C on the S site (CS) in 2H-molybdenum(IV) sulfide in #194 (μ_tot(q = 0) = 0 μB, μ_tot(q = -1) = 1 μB) was studied in HISS (remark: such barriers missed their lab check, and real ones can be far lower), where its classical capture barrier from the configuration-coordinate curves (hole capture at charge -1) equals 0.87 eV.

An O atom (of a hydroxyl; neighbours Ga at 1.91 Å (which has 5 O), Zn at 2.00 Å (4 O), Zn at 2.10 Å (5 O); H at 1.102 Å; 1.1 Å from the defect) at interstitial H (charge -1; as a hydroxyl; nearest metals Ga at 2.3 Å, Zn at 2.4 Å, In at 2.7 Å, Zn at 2.8 Å and In at 2.9 Å) in amorphous In-Ga-Zn-O (In:Ga:Zn = 5:1:3) was studied in r2SCAN (remark: such values missed their lab check; a learned potential made the glass; it may ionize in a larger cell; metals trap two of the electrons, and in HSE06 such forms are almost never as stable as charge +1; includes a lasting rearrangement of the glass), where its quadrupole coupling C_Q of ¹⁷O equals 2.95 MHz and its field-gradient asymmetry η equals 0.21.

Within DD-PBE0 on HSE06 geometries, a Zr substitutional (ZrC) in diamond (carbon) (charge -1, spin 1/2, about D2d symmetry, nucleus: Zr with 12 C at 1.93 to 2.60 Å, part of the defect and with the most spin) (remark: not checked against measurements) is found to have a quadrupole coupling eQVzz/h of ⁹¹Zr of -20.8 MHz.

Within r²SCAN ΔSCF on r²SCAN+rVV10 geometries, a C atom (bonded to 3 C and Ru) of intact adsorbed Ru(EtCp)2 on pristine rhodium (111) substrate (adsorbed at an areal density of 1.01/nm²) (remark: not checked against measurements; partly dissociated, with a bond stretched by over 18%) is found to have an initial-state part of the C 1s shift (relative to C bonded to 3 C and Ru in gaseous Ru(EtCp)2, after adding the adsorbate-free surface's work function) of 2.10 eV.

An ordered monolayer of the alkyne C20H38 (R-C≡CH → RCC* + ½ H2, R = octadecyl) on pristine (111) facet of Pt (packing density 4.28 molecules/nm², 2 per supercell) was studied in r²SCAN+rVV10 on rev-vdW-DF2 geometries (remark: not checked against measurements), where its work function of the uncoated surface equals 5.84 eV.

Y on the Hf site next to F on the O site (YHf–FO) in ordered Hf0.5Zr0.5O2 in #7 (polar orthorhombic phase, Hf and Zr in alternate (001) planes, charge -1, spin 1/2, on the O site with 1 Hf and 2 Zr at a mean 2.11 Å, about C1 symmetry, nucleus: F with 2 Zr at 2.18 to 2.23 Å and 1 Y at 2.32 Å, part of the defect, 2.18 Å from the atom with the most spin) was studied in PBEsol on HSE06 geometries (remark: this charge is never the stable one; in a test radical the isotropic part was over 25% off the all-electron value), where its isotropic ¹⁹F hyperfine coupling a equals -0.28 MHz and its axial ¹⁹F hyperfine coupling b (A∥ = a + 2b) equals 6.36 MHz.

K on the Rh site (KRh) in rhodium aluminide in #221 (rich limits from the elemental reference phases or the onset of spontaneous vacancy formation, neglecting secondary compound phases) was studied in RPBE on r²SCAN geometries (remark: not checked against measurements; may not be converged with the cell's size), where its solution energy (Rh-rich, K from bulk K) equals 6.78 eV and its solution energy (Al-rich, K from bulk K) equals 5.20 eV.

Within RPBE//rev-vdW-DF2, the reaction Ru(dmbd)(CO)3* → Ru(CO)3* + dmbd* on Ru(10-15) precovered with 5.9 O per nm² (1.69 nm² cell, dmbd: 2,3-dimethylbutadiene) (remark: the layer rearranges into a higher form than its reference, and a lower one may exist; the search may have missed a lower arrangement of the layer; a lower path, on which other bonds change too, may exist; the clean surface was searched harder than the layer; DFT didn't follow the whole path; it binds differently on the clean surface) is found to have an energy of the transition state less that on the clean surface, both relative to the gas of 1.93 eV.

An O atom (bonded to 2 In and 2 Zn; 2.78 Å from the defect) at an O vacancy holding two H (charge 0; as two H on metals; the missing O was bonded to 1 In and 3 Zn; nearest metals In at 2.0 Å, Zn at 2.1 Å, Zn at 2.1 Å, Zn at 2.3 Å and In at 3.3 Å) in non-crystalline In-Zn oxide of metal composition In:Zn = 1:3 was studied in LAK on r²SCAN geometries (remark: such values missed their lab check; a learned potential made the glass), where its quadrupole coupling C_Q of ¹⁷O equals 1.96 MHz.

(Be, Ge)-codoped AlN in the rocksalt structure (16.7% and 16.7% of cation sites, respectively) (stress-free, Al32Be8Ge8N48 SQS supercell, one configuration) was studied in PBEsol (remark: the same calculation in r2SCAN+rVV10 missed its lab check), where its energy relative to the wurtzite phase equals 401.7 meV per formula unit.

Within LAK, La3Rh4Ge4 in #71 (r2SCAN-relaxed structure, a < b < c) is found to have a ballistic conductance per area (across the (111) plane) of 0.360 ×10¹⁵ S/m².

Within HSE06 (partly with r²SCAN force constants) + T-matrix and Boltzmann transport, Ge on Zn's site in zinc-blende ZnSe in F-43m (neutral, 1e20 defects/cm³) (remark: the same calculation in r2SCAN missed its lab check; from a small supercell, whose images affect the defect strongly) is found to have a mean phonon-defect scattering rate from the force-constant change alone (0.5 THz) of 0.83 ns⁻¹, a mean phonon-defect scattering rate from the force-constant change alone (1 THz) of 73 ns⁻¹, a mean phonon-defect scattering rate from the force-constant change alone (1.5 THz) of 83 ns⁻¹, a mean phonon-defect scattering rate from the force-constant change alone (2 THz) of 47 ns⁻¹ and a mean phonon-defect scattering rate from the force-constant change alone (3 THz) of 26 ns⁻¹.

Within binary-encounter-Bethe (BEB) theory on G0W0 levels//ωB97X-D3(BJ), gaseous MoCl4 (name: molybdenum tetrachloride) (remark: not checked against measurements) is found to have an electron-impact ionization rate coefficient (Maxwellian electrons, kT = 2 eV) of 3.7e-16 m³/s, an electron-impact ionization rate coefficient (Maxwellian electrons, kT = 3 eV) of 3.4e-15 m³/s, an electron-impact ionization rate coefficient (Maxwellian electrons, kT = 5 eV) of 2.4e-14 m³/s and an electron-impact ionization rate coefficient (Maxwellian electrons, kT = 10 eV) of 1.3e-13 m³/s.

Within DD-r²SCAN, B on the Si site next to Al on the Si site (BSi–AlSi) in sinoite (disilicon dinitride oxide) (lowest-energy configuration for each charge state) (remark: not checked against measurements) is found to have a relaxation volume (charge +1, Fermi level at the valence band top) of -4.5 Å³ and a relaxation volume (charge +1, Fermi level at the conduction band bottom) of 5.6 Å³.

The recoil ejection of C from the surface of 4H-SiC(0001) with one H on each top Si atom (individual trajectory of carbon recoiling perpendicularly outward from 2.10 Å below the slab's highest atom, initial kinetic energy 19.71 eV, 4 C–Si bonds to the surface, 0 K, 0.98 nm² cell) was studied in r²SCAN molecular dynamics, where its magnetic moment within the C's atomic spheres (at 3.08 fs) equals 0.00 μB, its magnetic moment within the C's atomic spheres (at 6.42 fs) equals 0.00 μB, its magnetic moment within the C's atomic spheres (at 9.5 fs) equals 0.23 μB, its magnetic moment within the C's atomic spheres (at 13.89 fs) equals 0.46 μB, its magnetic moment within the C's atomic spheres (at 18.87 fs) equals 0.50 μB and its magnetic moment within the C's atomic spheres (at 25.56 fs) equals 0.77 μB.

a shorted capacitor of wurtzite AlN (0001) between RhAl(110) electrodes (8 cation planes thick, CsCl-type RhAl strained to fit the film, abrupt single-domain model, polarized from bottom to top, with one N moved from the film's outermost layer into the electrode at the top interface, one per 83 Å², neutral cell, planes counted from the interface that the polarization points away from) was studied in r²SCAN+rVV10 (remark: not checked against measurements; the electrode is strained by up to 6.4%), where its out-of-plane polar cation-anion offset in cation plane 7 equals 0.59 Å and its out-of-plane polar cation-anion offset in cation plane 8 equals 0.64 Å.

Within r²SCAN+rVV10, a free-standing (01-11) film of hexagonal La2O3, space group P-3m1, 6 cation layers thick (Miller indices referred to a 3.9 × 3.9 × 6.1 Å cell, 2×1 surface cell, 3 HF adsorbed per 55 Å² cell on each surface) (remark: not checked against measurements; sensitive to the arrangement of H; the k-mesh can miss a band edge) is found to have an electron affinity (from the bulk band edge, mean of both faces) of 1.50 eV.

Within RPBE, a (31-41) twin boundary in hcp hafnium (remark: not checked against measurements) is found to have a work of separation of 2.78 J/m².

N on O's site near the interface of amorphous SiO2 on amorphous InGaZnO4 (1.1 Å into the amorphous InGaZnO4 from interface 2) was studied in TASK (remark: one site in one model; the glass itself may hold the carrier; the defect moves or rebonds away from this site; includes a wider rearrangement of the stack; an unsure charge correction; the same calculation in HSE06 missed its lab check), where its transition level above valence band of amorphous InGaZnO4 (+5/+4) equals 0.61 eV.

Within r2SCAN, t-phase Hf0.5Zr0.5O2 (space group P42/nmc) (epitaxially strained to the (011) plane of the polar phase at 0% biaxial strain, in its own lowest-energy orientation, single Hf16Zr16O64 SQS) (remark: the same calculation in r2SCAN+rVV10 missed its lab check) is found to have an energy relative to the polar Pca21 film of 59.3 meV per formula unit.

The reaction O-H* + Ta(NtBu)(NEt2)3 → O-Ta(NtBu)(NEt2)2* + HNEt2 (first ligand exchange) on monoclinic ZrO2(001) ALD starting surface with 7.5 bridging hydroxyls (OH) per nm² (cell cross-section 1.07 nm² parallel to the surface) was studied in rev-vdW-DF2//r²SCAN+rVV10 (remark: r2SCAN+rVV10 missed its lab check on barriers; a lower path may exist; the path ends above the lowest product, and the step's own rise may be far lower), where its overall barrier (largest rise from any state to a later one, desorption included) equals 0.68 eV.

Within r²SCAN ΔSCF on r²SCAN+rVV10 geometries, a C atom (in C11H21O2; bonded to 4 C; one of 2 alike) of reacted 2,2,6,6-tetramethyl-3,5-heptanedione (enol) (turned into C11H21O2 (with H from the slab, on Si)) on silicon (100) surface in the 2×1 reconstruction with one hydrogen atom bonded to each dimer atom (adsorbed at an areal density of 0.42/nm²) (remark: not checked against measurements; other products may be lower) is found to have a core-level C 1s binding-energy shift (relative to C bonded to 4 C in gaseous Hthd, a mean over 2 such atoms) of -1.33 eV, an initial-state part of the C 1s shift (relative to C bonded to 4 C in gaseous Hthd, a mean over 2 such atoms) of -0.11 eV and a final-state (screening) part of the C 1s shift (relative to C bonded to 4 C in gaseous Hthd, a mean over 2 such atoms) of -1.22 eV.

Within r2SCAN, Ga-on-Si substitution near the Si3N4/polar GaN interfaces (5.0 Å into the amorphous Si3N4 from interface 2, the N face, (000-1), of GaN against Si3N4, at a site bonded to 4 N) (remark: one site in one model; involves a charge at which the stack's own anions bond to each other; the same calculation in HSE06 missed its lab check) is found to have a transition level above valence band of GaN (+1/0) of 1.17 eV.

Within HSE06, a regular As-As bond near the Al2O3/As-terminated GaAs(001) interface (1.5 Å into the GaAs from interface 2, the lower As-terminated (001) face of GaAs against Al2O3, total charge +1, reaction: among the atoms of As-H-As, a step that breaks As-H, As-As and O-Al and forms As-As, As-Al and O-H) (remark: one path at one site in one model; a more direct path may be much lower; an end point may not be fully relaxed; more than one step, with one saddle converged; the products have a lower arrangement; not checked against measurements) is found to have a reverse barrier of 0.53 eV.

Within harmonic transition-state theory on RPBE//rev-vdW-DF2, the reaction N2H4* → 2 NH2* on Ir(211) precovered with 1.6 hfac per nm² (1.82 nm² cell, hfac: hexafluoroacetylacetonate) is found to have a log10 of the forward rate constant in s⁻¹ (200 °C) of 11.3, a log10 of the forward rate constant in s⁻¹ (300 °C) of 11.7, a log10 of the forward rate constant in s⁻¹ (400 °C) of 12.0 and a log10 of the backward rate constant in s⁻¹ (300 °C, per site at unit coverages) of -5.3.

Vanadium diffusing by the vacancy mechanism in hafnium mononitride in #225 (substitutional on the Hf site, paired with V_Hf) was studied in r2SCAN (remark: not checked against measurements; activation energies built on it missed their lab check), where its migration barrier (in all three dimensions) equals 4.10 eV and its top of the highest hop in which the guest moves (above the lowest guest-vacancy pair) equals 3.38 eV.

Within r²SCAN+rVV10, an N atom (in C10H24N3O3W; bonded to C and W; one of 2 alike) of the adsorbed product of the step O-W(NtBu)2(NMe2)* + O3 → O-W(NtBu)2(NMeCH2-OOOH)* (earlier: W(NtBu)2(NMe2)2 binds at O-H and loses NMe2 as HNMe2) on hydroxylated α-cristobalite SiO2(101) (single silanols, 4.9 OH/nm²) (adsorbed at an areal density of 0.61/nm²) (remark: the product may have lower forms) is found to have a bond length N-C of 1.44 Å, a bond length N-W of 1.74 Å and a height above the adsorbate-free surface's top heavy atom of 2.3 Å.

the fragmentation of surface-bound SiH3SiH2 into SiH3 and SiH2 adsorbates on Si-terminated Mo3Si(110) after preadsorption of 5.9 × 10¹⁴ O atoms/cm² (1.35 nm² of surface per periodic cell) was studied in r²SCAN+rVV10//rev-vdW-DF2 (remark: the same calculation in rev-vdW-DF2 missed its lab check on clean surfaces' barriers; the layer rearranges into a higher form than its reference, and a lower one may exist), where its reverse activation barrier from the separately adsorbed products equals 0.81 eV and its energy of the transition state less that on the clean surface, both relative to the gas equals 0.13 eV.

The rearranged defect that began as N on Al's site in Nb3Al in Pm-3n was studied in r2SCAN (remark: the lattice has imaginary phonons in one or more functionals; a host atom left its site as it relaxed; probably only metastable against splitting into two defects), where its relaxation volume (216-site supercell) equals -0.6 Å³, its distance from the defect atom to the nearest Nb atom equals 2.01 Å, its distance from the N defect atom to the center of the site where it began equals 1.09 Å and its Bader charge of the N defect atom equals -1.64 e.

a V_O–NH complex near the o-Hf0.5Zr0.5O2(100)/a-SiO2 interface (within orthorhombic-phase Hf0.5Zr0.5O2 at a distance of 0.3 Å from interface 1) was studied in r2SCAN (remark: one site in one model; one charge is only metastable; the same calculation in HSE06 missed its lab check), where its transition level above valence band of orthorhombic Hf0.5Zr0.5O2 (0/-1) equals 4.59 eV.

Within optB88-vdW on rev-vdW-DF2 geometries, an ordered monolayer of the carboxylic acid C3H6O2 (R-COOH → RCOO* + H*, R = ethyl, H* on a surface anion) on bare AlN(10-10) (remark: this kind of calculation missed its lab check) is found to have a packing density with the lowest energy per molecule (out of 2.59, 3.24 and 4.32) of 3.24 molecules/nm².

Within PBEsol, the band of the symmetric Co-Cl stretch of Cl bonded to three Co (mixed with the motion of the slab's own bonds; one mode per cell) at the reacting site after the step MoOCl4 → MoOCl3* + Cl* on pristine Co(0001) slab (cell covering 0.8 square nanometres) (remark: such values missed their lab check in r2SCAN+rVV10; the product may have lower forms) is found to have a harmonic wavenumber of 316 cm-1.